According to PET-OMAD-S+D3(BJ) (machine-learned potential), a freestanding sheet of InSbSeTe2 (R3m) (layer count 3) has a cleavage energy of 0.8 J m-2.

According to SevenNet-l3i5+D3(BJ) (machine-learned potential), a freestanding sheet of WSSe (R3m) (layer count 5) has a cleavage energy of 0.6 J m-2.

According to PBE+D3(BJ), a sheet of NbSSe (R3m) (3 layers) has a cleavage energy of 0.6 J m-2.

At the PBE+D3(BJ) level, a sheet of BiSbSeTe2 (C2/m) (2 layers) shows a cleavage energy of 0.5 J m-2.

According to r²SCAN+rVV10, a freestanding sheet of SnPtS2Se2 (Pm) (1 layer thick) has a cleavage energy of 0.3 J m-2.

At the rev-vdW-DF2 level, a freestanding sheet of NbBiCl (P3m1) (layer count 3) shows a cleavage energy of 0.3 J m-2.

According to PET-OMAD-S+D3(BJ) (machine-learned potential), a freestanding sheet of WMoS2Se2 (Cm) (layer count 2) has a cleavage energy of 0.9 J m-2.

At the PBE+D3(BJ) level, a sheet of InTaS2Se2 (Pm) (3 layers) shows a cleavage energy of 0.4 J m-2.